HSE06 run on (110)-oriented HfV2O6 surface (space group C2/m), 9.7 Å thick layer finished: maximum atom-resolved spin moment = 0.803 μB
r2SCAN run on (001)-oriented SrMg4 surface (space group I4/m), 10.6 Å thick layer finished: workfunction = 3.34 eV
PET-MAD-S 1.6 (machine-learned potential) run on Ca2Pt2Pd2P3 (space group I-4m2), neutral Ca-on-Pt antisite, 36-atom cell, from the pure elements finished: E_f = 0.95 eV
r2SCAN+SOC run on Hf4AuZnC2 (space group P-6m2) finished: DOS within ~0.4 eV of E_F = 0.542 states/eV per atom
PBEsol run on Nb2Co7 (space group C2/m), (001) surface, 17.5 Å film finished: workfunction = 4.99 eV
PBEsol run on (010)-oriented Ta3Mo surface (space group P21/m), 6.9 Å thick layer finished: DOS within ~0.2 eV of E_F = 1.021 states/eV per atom
HSE06 run on Ba8Bi5Se (space group I-4), neutral Bi vacancy (VBi) (site 1 of 2), 28-atom cell, μ_i = μ_i(pure element) (remark: doubtful: it includes the strain energy of another functional's geometry) finished: E_f = 1.03 eV
r2SCAN run on Ta3NbN4O4 (space group Cm) (remark: doubtful) finished: reciprocal of the direction-averaged inverse hole effective mass = 1.192 m0
r2SCAN+D3(BJ) run on InAt3 (space group C2/m) finished: length of lattice vector a = 7.484 angstrom, unit-cell parameter b = 12.97 angstrom, unit cell dimension c = 7.493 angstrom
PBEsol run on Ti3AlC (space group R-3m), Cl substituting for C, 1 in 7 finished: DOS within ~0.4 eV of E_F = 0.836 states/eV per atom
PBEsol run on Cu4Sn3SiP8 (space group C2) finished: mean atomic volume = 19.9 Å³/atom
optB88-vdW run on (110)-oriented ZnSiSb2 surface (space group I-42d), 8.5 Å thick layer (remark: doubtful: it includes the strain energy of another functional's geometry) finished: surface energy = 0.63 J/m²